DFT results

| Compound | Symmetry | System | Method | Remark | Result |
|---|---|---|---|---|---|
| gas-phase reaction TiF4 + SiH4 → TiHF3 + SiH3F | - | - | ωB97M(2)//PBE0-D3(BJ) | not checked against measurements | heat of reaction at 298 K (ΔH, negative if exothermic) 81.1 kJ mol⁻¹ |
| 4H-silicon carbide | P63mc, hexagonal | La_C center, Wyckoff position 2b, coordinated by 4 Si at an average distance of 1.88 Å, chemical potentials referenced to the elemental phases (Δμi = 0) | HSE06 | an unsure finite-size correction; a hybrid suits this metal reservoir poorly; not checked against measurements | formation energy (charge +5, Fermi level at VBM) 7.13 eV |
| Al3Lu | Pm-3m, cubic | exactly stoichiometric | r²SCAN + transition-state theory with r²SCAN vibrations | this method missed its lab check on diffusion in compounds; a lower path may exist | local Arrhenius slope at 300 °C, as an activation energy, of the net-transport (not tracer) diffusivity of Lu 4.38 eV; log₁₀(D / cm² s⁻¹) for net Lu transport at 100 °C (non-tracer) -56.3; log₁₀(D / cm² s⁻¹) for net Lu transport at 300 °C (non-tracer) -35.7; log₁₀(D / cm² s⁻¹) for net Lu transport at 400 °C (non-tracer) -30.0; D0 of Lu for net transport (not tracer diffusion) 700 cm²/s; activation volume for net-transport (non-tracer) diffusion of Lu 0.90 atomic volumes |
| 2,2,6,6-tetramethyl-3,5-heptanedione (enol) adsorbed on α-cristobalite SiO2(101) with 4.9 single silanols per nm² | - | coverage 0.61 × 10¹⁴ cm⁻², molecular state | RPBE-D3//r²SCAN+rVV10 | the same calculation in r2SCAN+rVV10 missed its lab check | E_ads (negative for stable adsorption) -1.01 eV |
| RuCp2 adsorbed on hydroxylated monoclinic HfO2(-111), with 2.3 terminal OH and 2.3 bridging OH per nm² | - | coverage 0.76 × 10¹⁴ cm⁻², molecular state | rev-vdW-DF2//r²SCAN+rVV10 | not checked against measurements | E_ads (negative for stable adsorption) -0.60 eV |
| pristine Cu(111) compared to a-SiO2 with a surface OH density of 4.1 per nm² | - | initial uptake of (cyclopentadienyl)trimethoxohafnium after the inhibitor (dimethylamino)trimethylsilane (100 Pa; a layer with a one-molecule gap in each cell wherever it stays), partial pressure of the precursor: 10 Pa | transition-state theory on rev-vdW-DF2//r²SCAN+rVV10 (no better than guessing on published processes) | this method missed its lab check on sticking probabilities; first steps on ideal surfaces, not a film's selectivity; one patch of a glass that a learned potential made; the limits are for a further step that takes 1 s or no time; the slab has a lower form; this approach missed its lab check on selectivity; uptake on SiO2 is rough | log10 uptake-rate ratio, Cu(111) over SiO2, at 150 °C (lower bound) -3.5; log10 uptake-rate ratio, Cu(111) over SiO2, at 250 °C (lower bound) -4.7; maximum log10 ratio of uptake rates, Cu(111) over SiO2, at 150 °C (upper bound) -2.3; maximum log10 ratio of uptake rates, Cu(111) over SiO2, at 250 °C (upper bound) -1.7 |
| tetragonal rutile tin dioxide | - | Al_Sn–Nb_Sn complex, charge 0, atom: O with 1 Nb at 1.93 Å, 1 Al at 2.09 Å and 1 Sn at 2.11 Å, 1.9 Å from the defect | PBEsol ΔSCF on r²SCAN geometries | such values missed their lab check | O 1s BE shift vs. pristine crystal 0.02 eV |
| reaction 15 AlH3(N(CH3)3)(g) + 2 IrF6(g) → Ir2Al9(s) + 6 AlHF2(g) + 15 N(CH3)3(g) + 39/2 H2(g) | - | - | r²SCAN+rVV10//rev-vdW-DF2 | this method missed its lab check, putting depositions too far uphill | ΔE_elec of reaction -30.20 eV; ΔG_rxn (200 °C, each gas at 1 bar) -45.57 eV; ΔG_rxn (300 °C, each gas at 1 bar) -48.53 eV; ΔG_rxn (400 °C, each gas at 1 bar) -51.51 eV |
| gaseous SiH3(OH) | - | name: silanol | ωB97X-D3(BJ) | - | Hirshfeld charge of the silicon atom 0.38 e; Hirshfeld atomic charge of each terminal H bound to the Si centre -0.07 e; total Hirshfeld charge on the hydroxido ligand -0.14 e |
| the aqueous cleavage of the Ga-P bond of Ga(OH)2(H2O)-PH2 (a cluster model of GaP) by water | - | no further explicit waters, etchant at 1 mol/L, hydrolysis | B3LYP-D4/C-PCM | this method missed its lab check; the metal has fewer neighbors than in many solids, so may react far more easily than its film; the metal may hold too few waters; ωB97M-V's barriers on metals are below measured ones | rise in G at 25 °C evaluated between the same two points as the ωB97M-V barrier 72.3 kJ mol⁻¹ |
| gas-phase dissociative ionization e⁻ + TaCl(NMe2) → Ta(NMe2) + Cl⁺ + 2 e⁻ | - | - | r²SCAN-D4//ωB97X-D3(BJ) | not checked against measurements; a ground state's spin is unsure | thermochemical onset at 0 K 18.21 eV |
| the reaction AlH(hfac)* → AlH* + hfac* on Al-terminated θ-CuAl2(001) | - | hfac: hexafluoroacetylacetonate | r²SCAN+rVV10//rev-vdW-DF2 | the same calculation in rev-vdW-DF2 missed its lab check; the barrier may be too low, as DFT didn't follow the whole path; DFT didn't follow the whole path | energy barrier for the surface reaction from the adsorbed initial state 1.44 eV |
| the gas-phase dissociative ionization e⁻ + AlCpH2 → AlCpH⁺ + H + 2 e⁻ | - | - | ωB97M-V//ωB97X-D3(BJ) | not checked against measurements | thermochemical onset at 0 K 8.64 eV |
| perovskite SrTiO3 | - | (001) film clamped to the lattice of SrIrO3, space group Ima2, pseudocubic axes a ≤ b, single domain at 0 K and fixed strain | PBEsol | the same calculation in r2SCAN+rVV10 missed its lab check; the cell is polar, so this may be a frozen ferroelectric's response; omits the quantum motion that keeps real SrTiO3 non-polar | through-thickness large-signal dielectric constant κ for a ±1 MV/cm field swing 170; out-of-plane polarization change ΔP⊥ under an applied field of 1 MV/cm 14.95 μC/cm²; energy stored per unit volume at a through-thickness field of 1 MV/cm 5.95 J/cm³ |
| otherwise H-covered Si(001)-2×1 | - | band of the symmetric Ge-H stretch of GeH3 bonded to Ge (2 modes per cell) at the reacting site after the step Ge2H6(g) → GeH3* + GeH3* (at neighbouring atoms of two dimers in one row (bare Ge and bare Ge)), 2.4 nm² cell | rev-vdW-DF2 | not checked against measurements; the product may have lower forms | IR band intensity per simulation cell (electric field along the surface normal) 52 km/mol |
| NH2/NH-terminated amorphous Si3N4 (4.3 NH2/nm², 4.3 NH/nm²) | - | reaction Ru(tmm)(CO)3 → Ru(tmm)(CO)2* + CO (Ru(tmm)(CO)3 = tricarbonyl(trimethylenemethane)ruthenium) at a full inhibitor layer of butanoic acid (bound by nPrCOOH + NH2* → C4H7O2* + NH3; 4.3 per nm²), less one molecule per cell,, supercell area 1.16 nm², p_gas = 10 Pa | transition-state theory on r²SCAN+rVV10 | not checked against measurements; its edge-sharing tetrahedra may be unusually reactive; one patch of a glass that a learned potential made; the slab has a lower form; with estimated vibrations | log10 of net reaction events per site per second at 150 °C, disregarding competing reactions -19.7; log10 of net reaction events per site per second at 250 °C, disregarding competing reactions -16.0; log10 of net reaction events per site per second at 350 °C, disregarding competing reactions -13.5 |
| indium zinc oxide (amorphous, 1 In per 5 Zn) | - | Zn atom (bonded to 4 O; 2.90 Å from the defect) at an O vacancy (charge +2; the missing O was bonded to 4 Zn; nearest metals Zn at 1.7 Å, Zn at 2.1 Å, Zn at 2.9 Å, Zn at 2.9 Å and Zn at 3.0 Å) | HSE06 on r²SCAN geometries | such values missed their lab check; a learned potential made the glass | ⁶⁷Zn NMR quadrupolar coupling parameter C_Q 28.1 MHz |
| the gas-phase dissociative ionization e⁻ + HfO → Hf⁺ + O + 2 e⁻ | - | - | PBE0-D3(BJ)//ωB97X-D3(BJ) | not checked against measurements; includes a large, rough spin-orbit shift; an atom's spin-orbit lowering may be too small | thermochemical onset at 0 K 14.73 eV |
| wurtzite GaN | P63mc | F on N's site, charge +2 | r2SCAN | - | F displacement from the ideal lattice site 0.02 Å |
| bixbyite scandium oxide | - | V_O–V_O complex, charge 0, atom: Sc with 4 O at 2.12 Å, 2.1 Å from the defect | HSE06 ΔSCF on r²SCAN geometries | such values missed their lab check, which had only other elements | Sc 2p core-level shift relative to the same site in the perfect crystal -1.98 eV; Sc 2p BE shift referenced to the mean over Sc sites in the pristine host -2.01 eV |
| gaseous AlMe(NMe2)2 | - | name: bis(dimethylamido)(methyl)aluminium | ωB97M-V//ωB97X-D3(BJ) | the ion is at best metastable | proportion of Al 3p character in the extra electron's orbital in the optimised anion structure 48 %; proportion of Al 3s character in the extra electron's orbital in the optimised anion structure 17 %; proportion of N 2p character in the extra electron's orbital in the optimised anion structure 7 %; proportion of H 1s character in the extra electron's orbital in the optimised anion structure 5 %; proportion of C 2p character in the extra electron's orbital in the optimised anion structure 5 %; contribution from outside the free atoms' occupied shells to the extra electron's orbital in the optimised anion 13 % |
| gaseous B(OMe)3 | - | name: trimethoxyborane | ωB97M-V without VV10//ωB97X-D3(BJ) | not checked against measurements | electronic contribution to the mean static polarizability 9.68 Å3 |
| monoclinic zirconia | P21/c, monoclinic | Ir_Zr center, charge state -1 | r2SCAN | such values missed their lab check, which had only other elements | Zr 3d EB(defective) − EB(pristine) in the initial-state picture for an atom 3.9 Å from the defect centre -0.32 eV |
| gas-phase reaction Rh(EtCp)(CO)2 + NH3 → Rh(NH2)(CO)2 + EtCpH | - | - | transition-state theory on ωB97M-V//PBE0-D3(BJ) | not checked against measurements; the saddle lies below the separated products; the barrier from the reactants' complex may be much higher | base-10 logarithm of the per-molecule reaction rate in s⁻¹ at 200 °C and p(co-reactant) = 100 Pa -12.4; base-10 logarithm of the per-molecule reaction rate in s⁻¹ at 300 °C and p(co-reactant) = 100 Pa -9.8; base-10 logarithm of the per-molecule reaction rate in s⁻¹ at 400 °C and p(co-reactant) = 100 Pa -8.1 |
| In-Ga-Zn oxide (amorphous, 4:2:3 metal atomic ratio) | - | O atom (of a hydroxyl; neighbours In at 2.08 Å (which has 6 O), In at 2.18 Å (5 O), Zn at 2.27 Å (5 O); H at 1.010 Å; 1.01 Å from the defect) at interstitial H (charge +1; as a hydroxyl; nearest metals Zn at 2.5 Å, Zn at 2.5 Å, In at 2.5 Å, Ga at 2.8 Å and Ga at 2.8 Å) | HSE06 on r²SCAN geometries | such values missed their lab check; a learned potential made the glass | ¹⁷O C_Q 4.86 MHz; EFG tensor asymmetry 0.55 |
| La substituting for Al at the 180° domain wall on (11-20) in wurtzite AlN | - | armchair 180° wall, charge state 0, A = 107 Å² per defect, wall moved as a whole and held flat | LDA on r²SCAN+rVV10 geometries | not checked against measurements | Ea for the wall step through the defect, easier direction 1.757 eV; energy barrier for the DW to step through the point defect, hard direction of motion 1.757 eV; highest overall energy barrier for domain-wall motion past the defect in the easier direction 2.121 eV; highest overall energy barrier for domain-wall motion past the defect in the harder direction 2.122 eV; domain-wall motion barrier without the defect, for the same wall area 1.946 eV |
| interstitial hydrogen in amorphous indium zinc oxide (In:Zn = 1:3) | - | sample #4, 153 atoms | HSE06 (relaxed in HSE06) | a learned potential made the glass; the activation energy is too high, to judge by measurements; the highest saddle's energy is only estimated | long-range diffusion barrier relative to the most stable site, q = +1 1.14 eV |
| (0001) surface of ruthenium carrying 6.0 Cl per nm² on the terrace | - | etch step *RuO2Cl + *Cl → RuO2Cl2(g) (the Ru is an adatom, and takes Cl from the terrace), 1.01 nm² slab cell | rev-vdW-DF2//r²SCAN+rVV10 | not checked against measurements; its electronic state is in doubt; the saddle may be that of another motion | activation barrier 0.10 eV; reverse barrier from the adsorbed products 0.23 eV; largest cumulative energy rise from any state to a later one on the reaction and desorption pathway 4.33 eV |
| dissociation of adsorbed CH3OH to adsorbed CH3 and OH on Sc/Si-terminated ScSi(010) (c < a < b setting) | - | - | harmonic transition-state theory on r²SCAN+rVV10//rev-vdW-DF2 | the same calculation in rev-vdW-DF2 missed its lab check on barriers; the program warned about an electronic state | base-10 logarithm of the forward reaction rate constant in s⁻¹ at 200 °C 4.8; base-10 logarithm of the forward reaction rate constant in s⁻¹ at 300 °C 6.2; base-10 logarithm of the forward reaction rate constant in s⁻¹ at 400 °C 7.2; log10 of the reverse rate constant in s⁻¹ at 300 °C, per site at unit coverages -12.5 |
| indium gallium oxide (amorphous, 2 In per 1 Ga) | - | Ga atom (neighbours O at 1.83, 1.93, 2.03 and 2.11 Å; H at 1.62 Å; nearest metal In at 3.10 Å; 1.62 Å from the defect) at an O vacancy holding two H (charge 0; as two H on metals; the missing O was bonded to 3 In and 1 Ga; nearest metals Ga at 1.9 Å, In at 2.2 Å, In at 2.3 Å, In at 2.5 Å and In at 3.4 Å) | HSE06 on r²SCAN geometries | such values missed their lab check; a learned potential made the glass | gallium-71 quadrupolar coupling C_Q -20.0 MHz; EFG tensor asymmetry 0.78 |
| OH⁺ + SnCl(OH) + 2e⁻ fragmentation channel of gas-phase SnCl(OH)2 under electron impact | - | - | CCSD(T)//ωB97X-D3(BJ) | not checked against measurements | thermochemical onset at 0 K 14.68 eV |
| reaction IrI2(g) + e⁻ → IrI⁺(g) + I(g) + 2e⁻ | - | - | ωB97M-V//ωB97X-D3(BJ) | not checked against measurements; includes a large, rough spin-orbit shift | thermochemical onset at 0 K 11.25 eV |